When cyclo[CH2CH2CH2CH2CH2]* → cyclo[CH2CH2CH2CH2CH]* + H* on Ru(10-11) is calculated with RPBE//rev-vdW-DF2, the transition-state energy referenced to the vapor-phase reactant is 0.94 eV.